formula  case  theory  remark  result
α-cristobalite SiO₂(101) slab terminated by single silanols at a coverage of 4.9 nm⁻²  reaction Ru(PhEt)(Et-chd) → Ru(PhEt)* + Et-chd (with further changes of bonds; Ru(PhEt)(Et-chd) = (1-ethyl-1,4-cyclohexadiene)(ethylbenzene)ruthenium), 1.63 nm² cell  ωB97M-V//r2SCAN+rVV10  not checked against measurements; other bonds change too  reaction energy from the separated reactants to the adsorbed products 0.22 eV; ΔE, separated reactants → separated products 0.56 eV; byproduct desorption energy, E_des 0.34 eV
Cu2O(100) with 5.6 bridging OH per nm² (a model of copper's native oxide), carrying the product of O-H* + Mo(MeCp)(CO)2(NO) → O-Mo(CO)2(NO)* + MeCpH  reaction Mo(CO)2(NO)* + H2 → Mo(CO)(NO)(H2)* + CO, 1.43 nm² cell  HSE06-D3(BJ)//r2SCAN+rVV10  not checked against measurements; the reference surface relaxed to a lower form; the surface rearranged as it relaxed  reaction energy from the separated reactants to the adsorbed products 1.08 eV; ΔE, separated reactants → separated products 1.35 eV; byproduct desorption energy, E_des 0.27 eV
bare Cu(100) slab  reaction Ru(tmm)(CO)3 → Ru(tmm)(CO)2* + CO* (Ru(tmm)(CO)3 = tricarbonyl(trimethylenemethane)ruthenium) at a full inhibitor layer of butanethiol (bound by BuSH → C4H9S* + ½ H2; 5.9 per nm²), 1.01 nm² cell  optB88-vdW//r2SCAN+rVV10  not checked against measurements; a product has no bond to the surface, and might desorb; a surface atom is drawn up, over an unknown barrier  reaction energy from the separated reactants to the adsorbed products 1.74 eV
amorphous HfO2 with 6.7 F per nm²  reaction Ru(dmbd)(CO)3 → Ru(dmbd)(CO)2* + CO (Ru(dmbd)(CO)3 = tricarbonyl(2,3-dimethylbutadiene)ruthenium), 1.19 nm² cell  rev-vdW-DF2//r2SCAN+rVV10  not checked against measurements; one patch of a glass that a learned potential made; the slab has a lower form  reaction energy from the separated reactants to the adsorbed products 0.18 eV; ΔE, separated reactants → separated products 0.64 eV; byproduct desorption energy, E_des 0.47 eV
amorphous MoO₃ with 4.1 OH/nm² (model of the native oxide on Mo)  reaction [C5H4N]H* + MoCl5 → [C5H4N]MoCl4* + HCl at a full inhibitor layer of pyridine (bound by pyridine → C5H4N* + H*; 2.0 per nm²), 1.46 nm² cell  r2SCAN+rVV10  not checked against measurements; a structure isn't fully relaxed; its electronic state is in doubt; may be too low, as electrons probably enter the slab's coarsely sampled conduction band; one patch of a glass that a learned potential made  reaction energy from the separated reactants to the adsorbed products -1.28 eV
non-crystalline RuO₂ skin on Ru(0001) carrying 3.8 OH groups per nm² (native oxide of ruthenium, modelled)  reaction O-H* + Ru(tmm)(CO)3 → O-Ru(CO)3(tmm·H)* (Ru(tmm)(CO)3 = tricarbonyl(trimethylenemethane)ruthenium) at a full inhibitor layer of 3-hexyne (bound by hexyne → C6H10*; 0.6 per nm²), 1.57 nm² cell  rev-vdW-DF2//r2SCAN+rVV10  not checked against measurements; its electronic state is in doubt; one patch of a glass that a learned potential made  reaction energy from the separated reactants to the adsorbed products -1.21 eV
β-Si3N4(0001) with 6.0 OH and 6.0 NH per nm², carrying the product of Ru(chd)(CO)3 → Ru(chd)(CO)2* + CO  reaction Ru(chd)(CO)2* + H2 → RuH(CO)2(chd·H)* (and then RuC8H10O2 leaves to the gas), 1.50 nm² cell  ωB97M-V//r2SCAN+rVV10  not checked against measurements; the reference surface relaxed to a lower form; the slab has a lower form  reaction energy from the separated reactants to the adsorbed products -0.77 eV; ΔE, separated reactants → separated products 0.13 eV; byproduct desorption energy, E_des 0.90 eV
bare Ru(0001) slab  reaction MoO2Cl2 → MoO2Cl* + Cl* at a full inhibitor layer of butanal (bound by butanal → C4H7O* + ½ H2; 3.8 per nm²), 1.57 nm² cell  rev-vdW-DF2//r2SCAN+rVV10  not checked against measurements  reaction energy from the separated reactants to the adsorbed products -1.18 eV
hydroxylated (-111) surface of monoclinic ZrO₂, with 4.5 bridging OH groups per nm²  reaction O-H* + Ru(cymene)(chd) → O-Ru(chd)(cymene·H)* (Ru(cymene)(chd) = (1,3-cyclohexadiene)(p-cymene)ruthenium), 1.33 nm² cell  HSE06-D3(BJ)//r2SCAN+rVV10  not checked against measurements  reaction energy from the separated reactants to the adsorbed products 0.00 eV
hydroxylated (0001) surface of wurtzite ZnO with 5.6 bridging OH groups per nm²  reaction [C4H9S]* + HfCl4 → Cl* + [C4H9S]HfCl3* at a full inhibitor layer of butanethiol (bound by BuSH + OH* → C4H9S* + H2O; 5.5 per nm²), 1.44 nm² cell  HSE06-D3(BJ)//r2SCAN+rVV10  not checked against measurements; in the adsorbed product the ligand only bridges to the surface; other bonds change too; the polar slab has an unscreened field  reaction energy from the separated reactants to the adsorbed products 0.27 eV
wurtzite CoO(0001) with 5.7 bridging OH per nm² (a model of native cobalt oxide)  reaction HfCl4 → HfCl3* + Cl* at a full inhibitor layer of (dimethylamino)trimethylsilane (bound by SiMe3(NMe2) + H* → SiC3H9* + C2H7N; 2.8 per nm²), 1.40 nm² cell  HSE06-D3(BJ)//r2SCAN+rVV10  not checked against measurements; a product has no bond to the surface, and might desorb; a surface atom is drawn up, over an unknown barrier  reaction energy from the separated reactants to the adsorbed products -0.43 eV
amorphous Al₂O₃ surface with an OH density of 7.2 nm⁻²  reaction acetone → acetone* (bound by its C and its O, with one of the surface's OH pulled off it and onto the C in the product's settled form), 1.11 nm² cell  ωB97M-V//r2SCAN+rVV10  not checked against measurements; one patch of a glass that a learned potential made; the slab has a lower form  reaction energy to the adsorbed products relative to the separated reactants (annealed surface) -0.83 eV